DFT results

Within PBE, an isolated sheet of ordered Hf0.5Zr0.5Se2 (+2% biaxial strain in its plane) is found to have a lowest ω_opt(Γ) (< 0 if imaginary) of 47.93 cm⁻¹.
FeCo4Ni3 in P-4m2 was studied in MEAM (force field), where its lowest ω_opt(Γ) (< 0 if imaginary) equals 146.2 cm⁻¹.